Fe₂PtNi₉ (space group Cmmm); MACE-MPA-0 (machine-learned potential); E_form -0.07 eV per atom
NbP (space group I4₁md), (110) surface plane, thickness t = 5.9 Å; DFT-PBEsol; workfunction 3.89 eV
polar orthorhombic ZrO₂, (100) surface plane, thickness t = 10.5 Å; DFT-PBE (remark: doubtful: it includes the strain energy of another functional's geometry); specific surface energy 1.11 J/m^2; vs expt.: ZrO2 (monoclinic, P21/c): mean surface energy = 3.4 J/m² (surface enthalpy, anhydrous surface, averaged over facets, calorimetry on nanoparticles)
full-Heusler MnCo₂Si; revPBE; Fermi-surface average of vF 5.349 10⁵ m/s; largest local spin magnetic moment μ_spin 2.812 μB; vs expt.: ordered moment = 3.6 μB (L21, for Mn)
PbI₂ (space group P6₃mc), free-standing 2D crystal, 3 layers thick; PBE+D3(BJ); cleaving energy 0.20 J/m^2
GeSb2Te4 (space group R3m), sheet, 1 layer; rev-vdW-DF2 (remark: doubtful); electron affinity (EA) 4.94 eV
In₂NSb (space group R3m); DFT-PBEsol; mean atomic volume 23.4 Å3/atom
ordered Cd₀.₄Zn₀.₆S (space group Cm); r2SCAN+rVV10; calculated max. energy gap near EF 1.871 eV; calculated highest occupied to lowest unoccupied eigenvalue gap 1.871 eV
Na₄MgTe₂Br₂ (space group I4/mmm); PET-MAD-S 1.6 (machine-learned potential); elastic stiffness c44 14.90 GPa; Γ-point frequency of the computational cell's topmost phonon branch 282.4 cm⁻¹
TaTi₃Si₃Ge (space group Pmm2), gallium incorporated on the germanium sublattice (GaGe), 1 of 4 replaced; DFT-PBE; density of states within about 0.4 eV of the Fermi energy 0.604 states/eV per atom
NbMoSe₄ (space group Pmma); rSCAN (remark: doubtful); density of states within about 0.4 eV of the Fermi energy 0.469 states/eV per atom
delta-AuSn (space group P63/mmc); PET-MAD-S 1.6 (machine-learned potential); E_form -0.12 eV per atom; vs expt.: formation enthalpy = -30.5 kJ/mol (hexagonal, 298 K)
ordered Mg₀.₅Zn₀.₅O (space group R-3m), (11-20) surface plane, thickness t = 4.6 Å; DFT-PBE; VBM depth below vacuum 4.35 eV
beta-cristobalite SiO2 (space group I-42d), (110) surface, 5.3 Å film; DFT-PBEsol; specific surface energy 1.21 J/m^2; vs expt.: SiO2 (amorphous): mean surface energy = 0.27 J/m² (surface enthalpy)
Al₅P₃N₂ (space group R3m), (11-20) surface plane, thickness t = 7.2 Å; DFT-PBEsol; electron affinity (EA) 3.82 eV
TiSiC₂ (space group P3m1), (11-20) surface plane, thickness t = 8.0 Å; revPBE; VBM depth below vacuum 4.27 eV
WMoB4 (space group P-6m2); DFT-r2SCAN; density of states within about 0.4 eV of the Fermi energy 0.258 states/eV per atom
GeBi₂Te₄ (space group R-3m), free-standing 2D crystal, 2 layers thick; DFT (LDA); electron affinity (EA) 4.54 eV
cubic CsO₄Cl (space group F-43m), neutral oxygen vacancy (VO), relative to the pure elements, supercell of 24 atoms; DFT-PBE; defect formation energy 0.26 eV
ordered Ga₀.₅Al₀.₅As₀.₅Sb₀.₅ (space group R3m), (11-20) surface plane, thickness t = 8.5 Å; DFT-HSE06; calculated direct band gap 1.582 eV
PdNiGe (space group P4/nmm), (001) surface plane, thickness t = 6.2 Å; DFT-PBE (remark: doubtful); density of states within about 0.2 eV of the Fermi energy 0.135 states/eV per atom
ordered Sn₀.₂Ge₀.₂Si₀.₆ (space group R3m), indium incorporated on the tin sublattice (InSn) (site 2 of 2), 1 of 6 replaced; DFT (LDA); density of states within about 0.4 eV of the Fermi energy 0.088 states/eV per atom
ordered MgSn₀.₅Si₀.₅N₂ (space group I-4); DFT-PBEsol; mean atomic volume 12.2 Å3/atom
rock-salt HfN, (001) surface plane, thickness t = 9.1 Å; DFT-PBE; specific surface energy 1.55 J/m^2